With LAK, we obtain for GeSiO4 (P-421m) a calculated direct band gap of 3.923 eV. With DFT-PBEsol, we obtain for Lu2ScAlO6 (I4/m) (at 9 GPa) a volume per atom of 10.4 Å³/atom. Calculations on CoPtGeSi (Pmn21) with DFT-PBEsol yield a volume per atom of 13.8 Å³/atom. With HSE06@PBE, we obtain for NbOCl3 (niobium(V) oxychloride) (P-42_1m, tetragonal) a calculated VBM–CBM gap of 4.51 eV.